Task: estimate the r2SCAN+rVV10 result for a bilayer of WSSe (S-W-Se from the bottom) on MoSSe (S-Mo-Se from the bottom) in AbA BaB stacking (stacking listed bottom to top, anions in uppercase, layers strained to a common in-plane lattice constant) (remark: not checked against measurements).
Answer: interlayer separation measured between the facing planes of atoms 3.200 angstrom, electrostatic potential offset between vacuum plateaus (top minus bottom) 1417.1 mV, interlayer shear mode of rigid layers 17.3 1/cm, rigid-layer LBM frequency 30.7 1/cm and transferred electron density Δn (bottom layer → top layer) 1.28 ×10¹² cm⁻²